r2SCAN meta-GGA predicts that orthorhombic Au₂CaSiS₄ (Pmn2₁) has a static dielectric constant of 10.1.

HISS predicts that Ra4S3O (C2/m) has a directional harmonic mean hole mass ⟨1/mh*⟩⁻¹ of 0.548 m₀ and an alloy formation enthalpy from the P63/mmc parent compounds RaO and RaS of 93.33 meV per atom.

PET-OMAD-S (machine-learned potential) gives Zr2CO (R3m) an arithmetic mean of the Voigt and Reuss shear moduli of 97.14 GPa, a polycrystalline Young's modulus (Hill) of 248.6 GPa, an elastic stiffness constant C11 of 343.4 GPa, an elastic stiffness constant C12 of 101.7 GPa, an elastic stiffness constant C13 of 103.5 GPa and an elastic stiffness constant C33 of 392.4 GPa.

PET-OMAD-S (machine-learned potential) predicts that tetragonal AGGS (AgGaGeS₄) (I4̄) (remark: without LO-TO splitting) has a highest Γ-point phonon frequency of 379 cm⁻¹.

r2SCAN meta-GGA predicts that tetragonal Mg₂PbZnSe₄ (magnesium lead zinc selenide) (I4̄2m) has a V/N of 28.1 Å3/atom.

GGA-PBEsol predicts that CsCl-type MgTl has a computed band gap of 0.00 eV. When it is measured, the band gap is 0 eV (a metal, no gap).

HSE06 hybrid DFT predicts that tetragonal SrCa₃Ga₂ intermetallic (P4mm) has an enthalpy of formation of -0.28 eV/atom.

PBEsol+D3(BJ) predicts that Al2NP (R3m) (at 10 GPa) has a V/N of 13.5 Å3/atom.

PET-OMat-S (machine-learned potential) gives tetragonal Rb₂Mg₂PSb (P4mm) (remark: without LO-TO splitting) a highest Γ-point phonon frequency of 290 cm⁻¹.

GLLB-SC gives orthorhombic PbSnTe₂ (lead tin telluride) (Pmmn) a computed Eg (direct) of 0.724 eV.

HSE06 hybrid DFT predicts that monoclinic SnSi₃ (tin silicide) (Cm) (-1.5% biaxial strain parallel to (001)) (remark: without LO-TO splitting) has a highest Γ-point phonon frequency of 513 cm⁻¹.

GGA-PBEsol predicts that rhombohedral InGa₄P₃As₂ (R3m) (under uniaxial strain of +0.5% in the [112̄0] direction) has an E_strain of 0.194 meV per atom and a longitudinal stress in uniaxial tension (+) or compression (−) of 0.560 GPa.

BEEF-vdW gives monoclinic MoVS₄ (molybdenum vanadium sulfide) (P2/m) (remark: doubtful: it relaxed to a cell whose proportions differ from the given one's by over 8%) an enthalpy of formation of -0.76 eV/atom.

r2SCAN+D3(BJ) predicts that Ag2HgSnS2Te2 (C2) (remark: doubtful: the gap is so narrow that the bands may be inverted) has a directional harmonic mean hole mass ⟨1/mh*⟩⁻¹ of 0.347 m₀.

M05-2X gives trigonal lithium hexafluorozirconate a computed band gap of 13.18 eV.

HSE06 hybrid DFT predicts that CuGa3P2S2 (P-4m2) has a computed Eg (direct) of 1.853 eV and a directional harmonic mean hole mass ⟨1/mh*⟩⁻¹ of 0.397 m₀.